Relaxed structures from a DFT study of O on C's site at the Si core of the Frank partial of vacancy type in SiC (P63mc)

They can include metastable forms and reference structures, such as a clean host or a free molecule. Learned potentials proposed many of the starting structures, and made any amorphous part.

The defect in the dipole's cell (C359OSi360, charge +1, net moment 1 μB), relaxed in r2SCAN:
720
Lattice="15.9459 -19.0004 0.0069 16.0182 19.0004 0.1043 0 0 12.3107" pbc="T T T"
Si 21.265 -10.883 0.046
C 15.936 -9.076 0.032
Si 19.475 -8.432 0.049
C 14.197 -6.49 0.049
C 21.254 -8.991 0.053
Si 24.798 -8.038 0.067
C 19.485 -6.541 0.069
Si 15.982 -5.93 0.065
Si 21.239 -5.86 0.072
C 16.033 -4.059 0.098
C 21.261 -3.986 0.09
C 10.71 -3.709 0.065
Si 17.795 -3.437 0.102
Si 12.55 -3.337 0.099
C 17.875 -1.563 0.134
Si 16.131 -0.935 0.148
Si 21.346 -0.903 0.122
C 8.989 2.864 0.119
C 19.484 3.425 0.139
Si 21.236 3.996 0.129
Si 16.028 4.058 0.142
C 10.688 5.605 0.114
Si 7.118 5.747 0.067
C 16.009 5.931 0.116
C 21.273 5.852 0.102
Si 12.456 6.375 0.115
Si 17.768 6.573 0.108
C 7.127 7.656 0.066
C 12.467 8.254 0.095
C 17.768 8.465 0.088
Si 10.659 8.681 0.087
Si 15.991 9.078 0.089
C 10.662 10.566 0.069
C 12.693 -1.511 0.179
Si 10.981 -0.87 0.23
C 16.121 0.93 0.176
C 21.244 0.923 0.226
Si 14.385 1.55 0.197
Si 19.511 1.556 0.189
C 14.291 3.41 0.155
Si 10.733 3.746 0.151
C 11.044 0.918 0.288
Si 9.223 1.023 0.396
Si 6.357 0.231 1.225
C 7.999 -3.318 1.407
Si 4.459 -2.305 1.423
C 4.493 -0.357 1.351
Si 0.797 0.325 1.438
C 16.783 -16.753 1.479
C 18.617 -14.2 1.524
C 13.224 -14.053 1.51
Si 15.029 -13.494 1.519
Si 20.407 -13.517 1.55
C 15.038 -11.576 1.545
C 9.73 -11.108 1.522
Si 13.283 -10.827 1.539
C 7.945 -8.389 1.503
Si 11.514 -8.149 1.54
C 6.166 -5.674 1.479
Si 7.971 -5.224 1.464
C 2.629 -2.901 1.452
C 6.349 2.286 1.481
Si 2.667 2.879 1.475
C 20.401 -11.586 1.575
Si 18.608 -10.995 1.563
C 18.6 -9.094 1.581
C 13.265 -8.935 1.555
C 23.925 -8.742 1.603
Si 16.83 -8.457 1.577
Si 22.121 -8.3 1.596
C 16.847 -6.567 1.601
C 22.124 -6.424 1.609
C 11.52 -6.268 1.557
Si 18.612 -5.935 1.61
Si 13.34 -5.833 1.59
Si 23.872 -5.696 1.603
C 18.651 -4.061 1.635
C 13.399 -3.984 1.633
C 23.861 -3.859 1.603
Si 15.183 -3.419 1.643
Si 20.398 -3.4 1.634
Si 9.818 -3.011 1.608
Si 25.518 -2.955 1.597
C 29.113 -2.935 1.584
Si 24.22 -1.081 1.584
C 30.895 -0.307 1.561
Si 27.278 0.524 1.594
C 27.342 2.48 1.586
Si 29.189 3.015 1.591
Si 8.038 3.308 1.632
Si 23.876 3.784 1.577
C 8.029 5.219 1.618
C 23.934 5.629 1.594
C 18.639 5.933 1.649
Si 25.753 5.994 1.61
Si 9.776 6.098 1.645
Si 20.412 6.51 1.638
C 9.796 7.983 1.628
Si 7.982 8.376 1.607
C 15.123 8.424 1.632
C 20.417 8.391 1.62
Si 23.995 8.722 1.611
Si 13.328 8.941 1.63
Si 18.654 9.078 1.623
C 13.319 10.842 1.611
C 18.642 10.977 1.607
Si 11.511 11.297 1.606
Si 22.203 11.416 1.603
Si 16.859 11.633 1.607
C 11.497 13.216 1.596
C 16.842 13.556 1.59
Si 13.222 14.082 1.591
Si 18.641 14.173 1.582
Si 14.978 16.751 1.57
C 15.279 -1.554 1.686
C 20.498 -1.538 1.664
Si 13.55 -0.916 1.715
Si 18.73 -0.936 1.676
O 25.436 0.337 1.747
C 13.568 0.926 1.747
C 18.688 0.927 1.721
Si 16.951 1.563 1.714
C 11.678 3.321 1.701
C 22.104 3.333 1.66
C 16.893 3.439 1.683
Si 13.408 3.99 1.69
Si 18.635 4.059 1.675
C 13.37 5.842 1.658
Si 15.123 6.537 1.652
C 9.95 -1.18 1.799
Si 11.827 1.507 1.802
Si 22.195 1.48 1.768
C 8.765 -0.07 2.044
C 7.283 -0.56 2.611
Si 7.182 -2.51 2.902
Si 3.57 0.306 2.924
C 14.044 -16.694 3.022
Si 15.88 -16.096 3.025
Si 8.847 -7.849 3.042
C 8.833 -5.951 3.02
Si 5.314 -4.947 3.011
C 5.346 -3.003 2.972
C 1.72 -0.324 2.966
Si 24.475 1.247 3.028
C 3.587 2.238 3.005
Si 5.406 2.909 3.029
C 15.913 -14.173 3.053
Si 17.715 -13.555 3.066
Si 12.382 -13.301 3.054
C 17.717 -11.636 3.095
C 12.382 -11.39 3.074
Si 15.942 -10.971 3.089
Si 21.265 -10.883 3.122
Si 10.637 -10.572 3.063
C 15.936 -9.075 3.108
C 21.254 -8.992 3.129
C 10.6 -8.682 3.072
Si 14.178 -8.368 3.101
Si 19.475 -8.432 3.126
Si 24.798 -8.038 3.143
C 14.197 -6.49 3.126
C 19.485 -6.542 3.146
C 24.801 -6.16 3.141
Si 15.983 -5.931 3.143
Si 10.662 -5.572 3.095
Si 26.524 -5.268 3.141
C 10.71 -3.709 3.143
Si 23 -3.312 3.146
C 26.498 -3.325 3.137
Si 28.176 -2.346 3.126
C 23.175 -1.401 3.135
C 28.098 -0.274 3.102
Si 29.992 0.356 3.109
C 24.712 3.063 3.095
Si 26.553 3.319 3.138
C 5.383 4.873 3.081
C 26.602 5.235 3.146
Si 7.118 5.747 3.144
Si 23.075 6.324 3.14
C 7.127 7.657 3.143
C 23.078 8.198 3.147
C 10.662 10.566 3.146
C 21.305 10.846 3.144
C 15.975 10.982 3.149
Si 14.176 11.55 3.147
Si 19.539 11.587 3.143
C 14.149 13.493 3.133
C 19.529 13.507 3.124
Si 15.932 14.186 3.127
C 15.906 16.117 3.11
Si 17.732 16.75 3.094
Si 21.239 -5.861 3.15
C 16.033 -4.06 3.175
C 21.262 -3.989 3.166
Si 17.795 -3.438 3.179
Si 12.549 -3.337 3.176
C 17.876 -1.564 3.212
Si 16.133 -0.936 3.226
Si 21.358 -0.911 3.21
C 8.988 2.864 3.196
C 14.292 3.41 3.232
C 19.495 3.42 3.211
Si 10.732 3.746 3.228
Si 21.253 3.977 3.201
Si 16.029 4.058 3.219
C 10.688 5.605 3.191
C 21.279 5.84 3.171
C 16.009 5.931 3.193
Si 12.456 6.375 3.193
Si 17.768 6.573 3.184
C 12.467 8.255 3.173
C 17.768 8.464 3.165
Si 10.659 8.682 3.165
Si 21.322 8.957 3.154
Si 15.991 9.078 3.167
C 12.692 -1.512 3.256
Si 10.981 -0.87 3.308
C 16.125 0.929 3.254
C 21.295 0.916 3.296
Si 14.387 1.55 3.275
Si 19.546 1.551 3.254
C 11.043 0.918 3.366
Si 9.223 1.023 3.473
Si 6.356 0.231 4.303
C 4.493 -0.356 4.429
Si 7.971 -5.224 4.541
C 7.999 -3.318 4.485
C 2.629 -2.901 4.531
Si 4.459 -2.305 4.501
Si 0.799 0.325 4.519
C 25.319 0.441 4.523
C 16.785 -16.752 4.557
C 18.618 -14.199 4.601
C 13.235 -14.039 4.588
Si 15.035 -13.487 4.598
Si 20.408 -13.517 4.627
C 15.042 -11.571 4.623
C 9.731 -11.103 4.599
Si 18.608 -10.995 4.64
Si 13.286 -10.824 4.617
C 13.266 -8.933 4.633
C 7.945 -8.388 4.58
Si 11.514 -8.149 4.617
C 11.52 -6.267 4.634
C 6.165 -5.674 4.556
C 30.905 -0.307 4.644
Si 27.226 0.529 4.627
C 6.349 2.286 4.559
Si 2.668 2.879 4.553
C 20.402 -11.586 4.652
C 18.599 -9.095 4.658
C 23.925 -8.743 4.68
Si 16.83 -8.457 4.654
Si 22.119 -8.304 4.674
C 16.846 -6.568 4.678
C 22.12 -6.433 4.686
Si 18.611 -5.937 4.688
Si 13.34 -5.833 4.667
Si 23.867 -5.71 4.683
C 18.651 -4.062 4.712
C 13.399 -3.984 4.711
C 23.849 -3.886 4.682
Si 15.183 -3.419 4.72
Si 20.399 -3.403 4.713
Si 9.818 -3.011 4.685
Si 25.506 -2.98 4.684
C 29.118 -2.936 4.665
C 20.498 -1.541 4.743
Si 24.245 -1.107 4.663
C 27.377 2.519 4.665
Si 29.198 3.03 4.672
Si 8.038 3.308 4.71
C 22.096 3.355 4.745
Si 23.877 3.795 4.662
Si 18.64 4.056 4.748
C 8.029 5.219 4.696
C 23.936 5.638 4.668
C 13.37 5.842 4.735
C 18.641 5.931 4.724
Si 25.755 6.002 4.688
Si 9.776 6.097 4.723
Si 15.123 6.537 4.729
Si 20.415 6.506 4.709
C 9.797 7.983 4.706
Si 7.982 8.375 4.684
C 15.122 8.424 4.709
C 20.418 8.389 4.694
Si 23.995 8.723 4.687
Si 13.328 8.941 4.708
Si 18.655 9.078 4.699
C 13.319 10.842 4.689
C 18.643 10.976 4.685
Si 11.511 11.298 4.683
Si 22.203 11.417 4.68
Si 16.859 11.633 4.685
C 11.497 13.218 4.673
C 16.842 13.556 4.668
Si 13.222 14.083 4.671
Si 18.641 14.174 4.66
Si 14.981 16.752 4.65
C 15.278 -1.555 4.762
Si 13.549 -0.916 4.792
Si 18.734 -0.936 4.752
C 13.566 0.926 4.822
C 18.707 0.928 4.791
Si 16.962 1.563 4.786
C 11.678 3.321 4.778
C 16.896 3.439 4.758
Si 13.407 3.99 4.766
C 9.95 -1.18 4.876
Si 11.827 1.506 4.879
Si 22.184 1.507 4.88
C 8.765 -0.07 5.122
C 7.283 -0.56 5.689
C 5.346 -3.002 6.05
Si 7.182 -2.51 5.98
C 1.721 -0.324 6.047
Si 3.569 0.306 6.003
Si 24.498 1.267 5.975
C 14.045 -16.692 6.1
Si 15.879 -16.096 6.103
C 15.915 -14.172 6.132
Si 17.715 -13.554 6.144
Si 12.384 -13.297 6.131
Si 10.638 -10.569 6.141
Si 8.847 -7.849 6.119
C 8.833 -5.95 6.098
Si 5.314 -4.946 6.088
C 3.587 2.238 6.083
Si 5.405 2.909 6.107
C 17.718 -11.636 6.173
C 12.383 -11.386 6.152
Si 15.943 -10.969 6.167
Si 21.265 -10.884 6.2
C 15.936 -9.074 6.187
C 21.253 -8.994 6.207
C 10.6 -8.68 6.15
Si 14.178 -8.367 6.179
Si 19.473 -8.434 6.204
Si 24.799 -8.041 6.221
C 14.197 -6.49 6.204
C 19.482 -6.545 6.224
C 24.802 -6.167 6.22
Si 15.982 -5.931 6.22
Si 21.236 -5.866 6.228
Si 10.662 -5.572 6.173
Si 26.524 -5.271 6.221
C 21.255 -3.998 6.244
C 10.71 -3.709 6.221
Si 22.992 -3.319 6.222
C 26.499 -3.338 6.218
Si 28.167 -2.338 6.201
C 23.158 -1.42 6.205
C 28.081 -0.272 6.167
Si 29.975 0.356 6.182
C 24.698 3.09 6.183
Si 26.548 3.326 6.208
C 5.383 4.873 6.159
C 26.601 5.245 6.224
Si 7.118 5.747 6.222
C 21.276 5.851 6.249
Si 23.073 6.33 6.216
C 7.127 7.656 6.221
C 23.077 8.203 6.224
C 17.768 8.465 6.241
Si 10.66 8.681 6.242
Si 21.321 8.958 6.23
Si 15.991 9.079 6.244
C 10.664 10.565 6.224
C 21.305 10.847 6.221
C 15.975 10.982 6.227
Si 14.176 11.551 6.225
Si 19.539 11.588 6.22
C 14.149 13.493 6.211
C 19.529 13.508 6.202
Si 15.932 14.187 6.206
C 15.906 16.117 6.19
Si 17.732 16.751 6.173
C 16.032 -4.06 6.253
Si 17.794 -3.438 6.255
Si 12.55 -3.337 6.254
C 17.875 -1.565 6.286
C 12.692 -1.512 6.333
Si 16.132 -0.936 6.301
Si 21.359 -0.912 6.288
C 16.124 0.929 6.324
Si 14.387 1.55 6.348
Si 19.54 1.554 6.339
C 8.988 2.864 6.274
C 14.292 3.41 6.308
C 19.491 3.423 6.29
Si 10.732 3.745 6.306
Si 21.245 3.991 6.278
Si 16.028 4.058 6.293
C 10.688 5.605 6.269
C 16.009 5.931 6.269
Si 12.456 6.375 6.27
Si 17.768 6.573 6.259
C 12.468 8.254 6.251
Si 10.981 -0.87 6.385
C 11.043 0.918 6.443
C 21.284 0.919 6.396
Si 9.223 1.023 6.551
Si 6.356 0.231 7.381
C 4.492 -0.357 7.508
C 16.783 -16.753 7.636
C 6.165 -5.674 7.634
Si 7.971 -5.224 7.619
C 7.999 -3.318 7.563
C 2.628 -2.901 7.609
Si 4.459 -2.305 7.579
Si 0.792 0.325 7.597
C 25.267 0.454 7.558
C 6.349 2.286 7.637
Si 2.666 2.879 7.631
C 18.618 -14.2 7.68
C 13.233 -14.039 7.665
Si 15.033 -13.487 7.674
Si 20.407 -13.517 7.705
C 15.042 -11.571 7.701
C 20.402 -11.587 7.731
C 9.731 -11.1 7.677
Si 18.608 -10.996 7.719
Si 13.286 -10.823 7.695
C 18.599 -9.096 7.737
C 13.266 -8.932 7.712
Si 16.83 -8.457 7.733
C 7.945 -8.387 7.658
Si 11.514 -8.148 7.696
C 11.52 -6.267 7.712
Si 13.34 -5.833 7.745
C 29.112 -2.934 7.743
Si 24.229 -1.109 7.717
C 30.894 -0.307 7.721
Si 27.193 0.53 7.68
C 27.366 2.519 7.737
Si 29.19 3.027 7.746
Si 23.87 3.806 7.733
C 23.931 5.648 7.747
C 16.842 13.556 7.747
Si 13.22 14.085 7.748
Si 18.64 14.174 7.738
Si 14.976 16.754 7.728
C 23.925 -8.745 7.759
Si 22.118 -8.306 7.752
C 16.845 -6.568 7.757
C 22.119 -6.436 7.764
Si 18.609 -5.937 7.765
Si 23.866 -5.712 7.76
C 18.647 -4.063 7.789
C 13.399 -3.984 7.789
C 23.846 -3.89 7.76
Si 15.183 -3.419 7.797
Si 20.394 -3.405 7.788
Si 9.818 -3.011 7.763
Si 25.5 -2.98 7.757
C 15.279 -1.554 7.84
C 20.489 -1.543 7.817
Si 18.726 -0.937 7.827
Si 8.038 3.308 7.787
C 16.889 3.44 7.834
C 22.084 3.366 7.823
Si 13.408 3.99 7.844
Si 18.631 4.061 7.822
C 8.029 5.219 7.774
C 13.371 5.842 7.813
C 18.638 5.935 7.8
Si 25.753 6.005 7.764
Si 9.776 6.097 7.8
Si 15.124 6.537 7.806
Si 20.41 6.516 7.784
C 9.797 7.982 7.784
Si 7.982 8.374 7.762
C 15.123 8.423 7.787
C 20.417 8.395 7.771
Si 23.994 8.725 7.765
Si 13.329 8.94 7.786
Si 18.654 9.08 7.776
C 13.32 10.841 7.767
C 18.642 10.978 7.762
Si 11.512 11.296 7.761
Si 22.202 11.417 7.758
Si 16.859 11.634 7.762
C 11.498 13.213 7.752
Si 13.55 -0.916 7.869
C 13.568 0.926 7.899
C 18.684 0.928 7.863
Si 16.948 1.563 7.86
C 11.678 3.321 7.856
C 9.951 -1.18 7.954
Si 11.828 1.506 7.956
Si 22.152 1.522 7.978
C 8.765 -0.07 8.199
C 7.283 -0.56 8.766
Si 24.45 1.278 9.012
C 5.347 -3.003 9.128
Si 7.182 -2.51 9.057
C 1.716 -0.325 9.124
Si 3.567 0.306 9.081
C 14.038 -16.693 9.176
Si 15.875 -16.097 9.179
C 15.912 -14.174 9.209
Si 17.714 -13.555 9.222
Si 12.381 -13.299 9.206
C 12.382 -11.388 9.229
Si 15.942 -10.97 9.245
Si 10.637 -10.571 9.22
C 10.6 -8.681 9.229
Si 8.847 -7.849 9.197
C 8.833 -5.951 9.176
Si 5.314 -4.947 9.166
C 28.047 -0.27 9.246
C 3.586 2.238 9.161
Si 5.405 2.909 9.185
C 5.383 4.872 9.237
C 17.717 -11.637 9.251
Si 21.265 -10.884 9.278
C 15.936 -9.075 9.265
C 21.253 -8.994 9.286
Si 14.178 -8.368 9.258
Si 19.473 -8.434 9.281
Si 24.798 -8.04 9.3
C 14.196 -6.49 9.282
C 19.482 -6.545 9.302
C 24.8 -6.165 9.3
Si 15.982 -5.931 9.299
Si 21.235 -5.866 9.304
Si 10.662 -5.572 9.251
Si 26.523 -5.273 9.297
C 16.032 -4.06 9.331
C 21.253 -3.998 9.321
C 10.71 -3.709 9.298
Si 17.794 -3.438 9.334
Si 12.55 -3.337 9.332
Si 22.987 -3.316 9.293
C 26.495 -3.34 9.293
Si 28.158 -2.336 9.276
C 23.148 -1.416 9.276
Si 29.957 0.357 9.256
C 24.689 3.095 9.253
Si 26.538 3.325 9.277
Si 21.224 4.012 9.345
C 26.599 5.243 9.3
C 10.688 5.605 9.347
Si 7.118 5.747 9.3
C 16.009 5.931 9.348
C 21.269 5.864 9.324
Si 23.069 6.336 9.292
Si 12.457 6.374 9.348
Si 17.768 6.574 9.338
C 7.127 7.656 9.299
C 23.077 8.206 9.303
C 12.468 8.254 9.328
C 17.769 8.465 9.32
Si 10.659 8.681 9.32
Si 21.32 8.959 9.309
Si 15.991 9.079 9.322
C 10.663 10.565 9.302
C 21.304 10.848 9.299
C 15.975 10.982 9.305
Si 14.175 11.551 9.303
Si 19.538 11.588 9.298
C 14.148 13.494 9.289
C 19.529 13.507 9.28
Si 15.931 14.187 9.283
C 15.903 16.118 9.267
Si 17.729 16.75 9.251
C 17.874 -1.564 9.366
C 12.693 -1.511 9.411
Si 16.131 -0.935 9.38
Si 21.347 -0.914 9.358
C 16.122 0.931 9.405
Si 14.385 1.551 9.427
Si 19.501 1.557 9.407
C 8.988 2.864 9.352
C 14.291 3.41 9.387
C 19.477 3.427 9.364
Si 10.733 3.745 9.383
Si 16.027 4.058 9.373
Si 10.981 -0.87 9.463
C 11.044 0.918 9.521
C 21.228 0.917 9.453
Si 9.223 1.023 9.628
Si 6.357 0.231 10.458
C 7.999 -3.318 10.641
C 4.493 -0.357 10.584
C 25.244 0.455 10.635
C 16.78 -16.754 10.713
C 13.229 -14.044 10.742
C 7.945 -8.389 10.736
C 6.166 -5.674 10.712
Si 7.971 -5.224 10.697
C 2.629 -2.901 10.686
Si 4.459 -2.306 10.656
Si 0.789 0.325 10.674
C 6.349 2.286 10.714
Si 2.666 2.878 10.708
C 18.616 -14.2 10.757
Si 15.03 -13.49 10.752
Si 20.407 -13.517 10.783
C 15.04 -11.573 10.778
C 20.401 -11.586 10.809
C 9.73 -11.106 10.756
Si 18.608 -10.996 10.797
Si 13.284 -10.827 10.773
C 18.599 -9.095 10.815
C 13.265 -8.935 10.79
C 23.925 -8.744 10.837
Si 16.83 -8.458 10.81
Si 22.119 -8.303 10.829
Si 11.514 -8.149 10.774
C 16.846 -6.568 10.835
C 22.119 -6.432 10.842
C 11.52 -6.268 10.79
Si 18.61 -5.937 10.843
Si 13.34 -5.833 10.823
Si 23.864 -5.707 10.838
C 23.843 -3.879 10.837
Si 9.818 -3.011 10.841
Si 25.503 -2.982 10.829
C 29.108 -2.932 10.819
Si 24.227 -1.115 10.779
C 30.879 -0.308 10.798
Si 27.167 0.541 10.762
C 27.359 2.512 10.81
Si 29.185 3.025 10.82
Si 23.849 3.814 10.793
C 23.927 5.649 10.826
Si 25.752 5.997 10.843
Si 7.982 8.375 10.84
Si 23.994 8.723 10.845
C 13.32 10.841 10.844
C 18.642 10.977 10.84
Si 11.512 11.296 10.839
Si 22.202 11.416 10.836
Si 16.859 11.633 10.84
C 11.497 13.215 10.83
C 16.842 13.556 10.824
Si 13.219 14.084 10.825
Si 18.64 14.174 10.815
Si 14.972 16.752 10.805
C 18.649 -4.062 10.868
C 13.399 -3.984 10.867
Si 15.183 -3.418 10.875
Si 20.396 -3.404 10.866
C 15.279 -1.554 10.919
C 20.491 -1.543 10.895
Si 13.55 -0.916 10.948
Si 18.726 -0.934 10.908
C 18.681 0.931 10.949
Si 16.945 1.564 10.944
Si 8.038 3.307 10.865
C 11.678 3.321 10.934
C 16.89 3.44 10.916
C 22.056 3.394 10.885
Si 13.408 3.99 10.922
Si 18.632 4.061 10.906
C 8.029 5.219 10.851
C 13.371 5.842 10.891
C 18.639 5.934 10.881
Si 9.776 6.097 10.878
Si 15.124 6.537 10.885
Si 20.411 6.513 10.869
C 9.797 7.982 10.861
C 15.123 8.423 10.865
C 20.417 8.393 10.853
Si 13.329 8.94 10.863
Si 18.654 9.079 10.856
C 9.951 -1.18 11.032
C 13.568 0.926 10.978
Si 11.827 1.507 11.034
Si 22.045 1.552 10.992
C 8.765 -0.07 11.277
C 7.283 -0.56 11.844
Si 24.198 1.359 11.848
Si 7.182 -2.51 12.135
Si 5.314 -4.947 12.244
C 5.347 -3.003 12.205
C 1.718 -0.325 12.199
Si 3.569 0.306 12.157
C 3.586 2.237 12.238
C 14.035 -16.696 12.253
Si 15.876 -16.098 12.257
C 15.911 -14.175 12.286
Si 17.713 -13.556 12.3
Si 12.374 -13.31 12.284
C 17.716 -11.637 12.329
C 12.378 -11.396 12.307
Si 15.941 -10.972 12.323
Si 10.636 -10.573 12.297
C 10.599 -8.682 12.306
Si 14.178 -8.368 12.335
Si 8.847 -7.85 12.275
C 8.833 -5.951 12.254
Si 10.662 -5.572 12.328
C 28.004 -0.276 12.338
Si 29.967 0.361 12.34
Si 5.405 2.909 12.262
C 24.679 3.063 12.323
Si 26.527 3.293 12.346
C 5.383 4.872 12.315
C 15.904 16.117 12.342
Si 17.731 16.75 12.327
C 24.8 -6.162 12.376
Si 26.523 -5.274 12.374
Si 22.997 -3.302 12.376
C 26.494 -3.337 12.369
Si 28.157 -2.348 12.356
C 23.172 -1.375 12.359
C 26.591 5.219 12.382
Si 23.071 6.328 12.379
C 23.077 8.201 12.383
Si 21.321 8.957 12.389
C 21.305 10.847 12.378
C 15.975 10.982 12.382
Si 14.176 11.55 12.38
Si 19.539 11.587 12.376
C 14.149 13.493 12.365
C 19.529 13.507 12.357
Si 15.931 14.186 12.36
